Computed values

With RPBE//rev-vdW-DF2, we obtain for the elementary step MoOI* + * → MoI* + O* on Mo(111) an activation barrier from the adsorbed reactant of 0.76 eV. Calculations on the elementary step CH2OH* + * → CHOH* + H* on Ru(0001) with RPBE//rev-vdW-DF2 yield an activation barrier from the adsorbed reactant of 0.31 eV.